Computed values

| crystal | space group | method | result |
|---|---|---|---|
| Sr(H2SO4)(HSO4)2 | No. 2 | r2SCAN with spin–orbit coupling | valence spin splitting 0.00 meV; valence spin splitting coefficient α 0.00 eV Å; conduction spin splitting 0.00 meV; conduction spin splitting coefficient α 0.00 eV Å |
| MgZr6O12 | No. 148 | DFT-r2SCAN | formation energy -3.51 eV per atom |